Simulation summary

compound  space group  functional  remark  result
Dy5 O12 Rh2  C2/m  HSE06 hybrid DFT  4f moments left out  maximum absolute site-projected moment within Rh spheres 0.74 μB; maximum absolute site-projected moment within O spheres 0.28 μB
MnNi15Sb4  P4/mmm  r2SCAN meta-GGA  -  Mn 3d partial density of states at the Fermi level per eV per Mn atom 0.14; Ni 3d partial density of states at the Fermi level per eV per Ni atom 0.73; Sb 5s partial density of states at the Fermi level per eV per Sb atom 0.021; Sb 5p partial density of states at the Fermi level per eV per Sb atom 0.45